Formula, Symmetry, Case, Method, Remark, Result, lab value
GaTe, "R3m, rhombohedral", "isolated sheet, 2 monolayers", DFT (LDA), doubtful, ionisation energy 5.03 eV, GaTe (C2/m): ionisation energy = 4.95 eV
Pb5S4Se, R-3m, -, PET-MAD-S 1.6 (machine-learned potential), -, Hill shear modulus 26.34 GPa; Hill-averaged Young's modulus 68.06 GPa; C11 88.23 GPa; C12 31.57 GPa; C13 44.03 GPa; C33 75.12 GPa, -
ordered AlP₀.₇₅Sb₀.₂₅, "R3m, rhombohedral", "Ge dopant on an Al site (site 4 of 4), 1 in every 16 substituted", rVV10, -, average DOS within approximately ±0.4 eV of the Fermi level 0.112 states/eV per atom, -
bcc Ta, -, "(110) slab, thickness t = 20.9 Å", DFT-r2SCAN, -, computed bandgap 0.00 eV, "bulk Ta (Im-3m): band gap = 0 eV (a metal, no gap)"
CoCO₃, "R3̄c, rhombohedral", "neutral O vacancy defect, 40 atoms/cell", DFT-HSE06, -, computed electronic gap between occupied and empty levels 3.669 eV; total spin moment ms of the cell 0.000 μB; maximum site-projected spin moment 2.654 μB, -
CaSb₂, "P2₁/m, monoclinic", "(010) slab, thickness t = 10.7 Å", DFT-PBE, -, average nearest-neighbor distance ⟨dNN⟩ 3.035 Å; film thickness t from the outermost nuclear positions 8.906 Å; shortest interatomic distance d_min 2.838 Å, -
α-quartz SiO₂, "P3₂21, trigonal", -, DFT-PBEsol, -, heat of formation -2.85 eV/atom, "formation enthalpy = -910.9 kJ/mol (low quartz (α-quartz), 298 K)"
Ni₂B, "I4/mcm, tetragonal", -, DFT-PBEsol, -, average DOS within approximately ±0.4 eV of the Fermi level 0.613 states/eV per atom, -
ordered Zn₀.₅Cd₀.₅Al₂Se₄, "C2, monoclinic", -, PBEsol+D3, -, volume per atom 23.6 Å³ per atom, -
ordered Ga₀.₂Al₀.₈As, "Cm, monoclinic", "Si dopant on an As site (next to 3 Al and 1 Ga), 1 in every 15 substituted", DFT-r2SCAN, doubtful: it includes the strain energy of another functional's geometry, energy of substitution 2.27 eV, -
Sn₃TiS₄Se₄, "C2/m, monoclinic", "neutral S vacancy defect (next to 2 Sn and 1 Ti), 24 atoms per supercell, pure elements as reference", PET-MAD-S 1.6 (machine-learned potential), doubtful, energy of formation 1.69 eV, -
RuTe₂, "Pa3̄, cubic", "(001) slab, thickness t = 12.8 Å", DFT-PBEsol, -, EA 4.63 eV, -
Ba4ZrSnHf2O12, I4/mmm, -, SevenNet-l3i5 (machine-learned potential), -, volume per atom 14.9 Å³ per atom, -
MoHf₃C₄, "R3̄m, rhombohedral", "neutral C vacancy defect (next to 3 Hf and 3 Mo), 32 atoms/cell", DFT-PBEsol, -, mean outward displacement of first-shell atoms from the defect site 0.090 Å; largest atomic shift in the host crystal 0.137 Å, -
ordered W₀.₅Mo₀.₅S₁.₇₅Te₀.₂₅, "P1, triclinic", "As dopant on a S site (site 7 of 7), 1 in every 14 substituted", rVV10, -, cell length a 3.251 Å; b 5.617 Å; cell parameter along the c axis 13.31 Å; average distance from the dopant site to its 3 nearest neighbors 2.627 Å; change in average atomic volume 0.109 %, -
beta-FeB, -, -, rev-vdW-DF2, -, magnetic moment per atom 0.55 μB per atom, saturation moment per atom = 0.56 μB (extrapolated to 0 K)